compound & symmetry & case & functional & remark & result \\
\hline
near-interface N vacancy in Al$_{2}$SiO$_{5}$/GaN(0001) & - & 6.1 Å inside GaN from its N-polar (000$\bar{1}$) interface with Al$_{2}$SiO$_{5}$ (interface 2), bonded to 4 Ga & DFT-HSE06 & one site in one model & net spin magnetic moment in charge state +3 0.00 Bohr magnetons; shortest Ga-Ga distance across the vacancy in charge state +3 3.64 angstrom \\
wurtzite Zn0.67Mg0.33O with Ga on 8.33% of the cation sites and compensating vacancies on 4.17% of the cation sites & - & stress-free, one quasi-random Zn26Mg16Ga4O48 cell, lowest unconstrained path found for polarization reversal in 48 formula units & HSE06 on r²SCAN+rVV10 geometries & not checked against measurements & energy barrier to polarisation reversal, ΔE$_{b}$ 17.6 meV per formula unit \\
(112) symmetric tilt grain boundary about the [1$\bar{1}$0] axis in θ-CuAl$_{2}$, with Mg replacing Al & - & areal solute density 1.21 atoms/nm² & RPBE & not checked against measurements; may include another fault beside the boundary; a lower structure may exist & lowest segregation energy relative to the same kind of site in bulk CuAl$_{2}$ (negative if bound) -0.36 eV \\
Si & - & Li-Pt pair (Li$_\text{i}$–Pt$_\text{Si}$), charge 0, spin 1/2, about C1 symmetry, nucleus: Si with 4 Si at 2.35 to 2.36 Å, 3.86 Å from the atom with the most spin, mean of 2 alike & DD-PBE0 on HSE06 geometries & the ground state is unsure & atomic spin population (Voronoi partitioning) 0.033 electrons \\
α-cristobalite SiO$_{2}$(101) with 4.9 Q³ silanols/nm² & - & O atom (in C12H21O5Ti; bonded to C and Ti; accepting an H bond from O; one of 2 alike) of the adsorbed product of the step O-Ti(C5Me5)(OMe)2* + O3 → O-Ti(OMe)2(C5Me5O3)* (earlier: Ti(C5Me5)(OMe)3 binds at O-H and loses OMe as MeOH), coverage 0.61 × 10¹⁴ cm⁻² & r²SCAN+rVV10 & the product may have lower forms & d_O-C 1.41 angstrom; d_O-Ti 1.83 angstrom; H···A hydrogen-bond length (accepted from O) 1.69 angstrom; height along the surface normal, measured from the adsorbate-free slab's topmost heavy atom 1.6 angstrom \\
Ca-doped tetragonal (P42/nmc) Hf$_{0.75}$Zr$_{0.25}$O$_{2}$ with Ca on 3.12% of cation sites and compensating vacancies on 1.56% of O sites & - & cell and ions relaxed to zero stress, single Hf$_{23}$Zr$_{8}$CaO$_{63}$ SQS cell & r²SCAN+rVV10 & this method missed its lab check & energy relative to the polar orthorhombic Pca2_1 phase 45.1 meV per formula unit \\
bare (10$\bar{1}$0) surface of AlN & - & ordered monolayer of the sulfonic acid C18H38O3S (R-SO3H → RSO3* + H*, R = octadecyl, H* on a surface anion), surface density 4.32 molecules per nm², 2 in each cell & rev-vdW-DF2 & not checked against measurements & energy of reaction per attached molecule starting from the unfunctionalised substrate and the gas (negative if downhill) -5.77 eV; grafting energy per unit area from the vapour onto the ungrafted surface (negative = favourable) -24.9 eV/nm² \\
Al$_{7}$BN$_{8}$ & Cm, no. 8 & Li-for-Al substitution, ordered alloy, Wyckoff position 4b, coordinated by 4 N at an average distance of 1.90 Å & DD-RSH-CAM & this charge state isn't settled & nearest-neighbor Li-N distance (charge state +4) 1.93 angstrom; Li dopant offset from the lattice site at q = +4 1.46 angstrom; nearest-neighbor Li-N distance (charge state +2) 1.82 angstrom; Li dopant offset from the lattice site at q = +2 0.32 angstrom; nearest-neighbor Li-N distance (charge state +1) 1.85 angstrom; Li dopant offset from the lattice site at q = +1 0.23 angstrom \\